DFT results

At the r2SCAN on r2SCAN+rVV10 geometries level, a free-standing (-111) film of 6 cation layers cut from monoclinic (P21/c) ZrO2 (with 2 H2O taken up on each face, doped with 2 Gd for Zr and 1 O vacancy per 44 Å² cell, dopants in the middle layers) (remark: not checked against measurements) shows an energy of solution of bixbyite Gd2O3 with formation of monoclinic ZrO2 of 0.693 eV per Gd.
According to PBEsol on r2SCAN+rVV10 geometries, a polar o-phase (Pca21) Hf0.5Zr0.5O2 (010) film with 6 layers of metal ions and vacuum on both sides (polar axis c, Hf and Zr in alternate planes, 2×1 cell, bare, doped with 2 Gd for Hf and 1 O vacancy per 53 Å² cell, dopants in the outermost cation layer) (remark: not checked against measurements) has an energy of solution of bixbyite Gd2O3 with formation of monoclinic HfO2 of -0.121 eV per Gd and a vacuum-level step change ΔΔE_vac (doped minus undoped, dopant side minus opposite side) of -1.63 eV.